At the DD-r2SCANH with spin-orbit coupling level, BiMgAlS4 (P4/nnc, #126) shows a theoretical band gap of 1.7 eV.
At the HSE06 level, ordered SiAs0.5P0.5 (P-6m2, #187) shows a theoretical band gap of 0.7 eV.
At the HSE06 level, K8Bi3Ta5O24 (R3m) shows a theoretical band gap of 2.3 eV.
At the PBE0 level, SrGe2O5 (P-1) shows a theoretical band gap of 5.1 eV.
At the r2SCAN level, MgW6O12 (R3, #146) shows a theoretical band gap of 2.3 eV.
In experiments on Sb2S3 (Pnma), the band gap is 1.7 eV (0 K). According to HSE06, orthorhombic antimony sulfide has a theoretical band gap of 1.8 eV.
At the HSE06 level, W2SiSe4S2 (P-3m1, #164) shows a theoretical band gap of 0.6 eV.
According to HSE06, lithium beryllium silicate (I-4, #82) has a theoretical band gap of 8.2 eV.
At the DD-r2SCANH with spin-orbit coupling level, ordered Hg0.5Cd0.5BeTe2 (I-42m, #121) shows a theoretical band gap of 1.6 eV.
At the r2SCAN level, Hf2TaN3 (P63/mmc, #194) shows a theoretical band gap of 0.0 eV.
At the r2SCAN level, Li4CuZnSi2 (I-42d, #122) shows a theoretical band gap of 0.0 eV.
According to r2SCAN, LuScSb2 (R-3m) has a theoretical band gap of 0.0 eV.
At the HSE06 level, ordered ZnSnSb1.5As0.5 (C2, #5) shows a theoretical band gap of 0.5 eV.
According to DD-r2SCANH with spin-orbit coupling, SrBe3O4 (P-62c, #190) has a theoretical band gap of 7.4 eV.
At the HSE06 level, GdAu3O6 (P31m, #157) shows a theoretical band gap of 3.2 eV.
At the r2SCAN+rVV10 level, Y4Ta19Bi4Sb6O4 (P1, #1) shows a theoretical band gap of 0.0 eV.
At the r2SCAN+U level, Bi5V3O15 (P1, #1) shows a theoretical band gap of 2.6 eV.
According to DD-r2SCANH, AlSiCN (P3m1, #156) has a theoretical band gap of 5.0 eV.
According to r2SCAN, Y2ZrN3 (P-3m1, #164) has a theoretical band gap of 0.0 eV.
According to HSE06, beta-selenium(IV) oxide has a theoretical band gap of 5.2 eV.
At the HSE06 level, ordered Hg0.8Zn0.2Br2 (R-3m, #166) shows a theoretical band gap of 2.8 eV.
According to LDA, Y3GaC (Pm-3m, #221) has a theoretical band gap of 0.0 eV.
According to HSE06, CuPd3O4 (Pmna, #53) has a theoretical band gap of 1.8 eV.
According to HSE06, Ba3P2S8 (P21/c) has a theoretical band gap of 3.2 eV.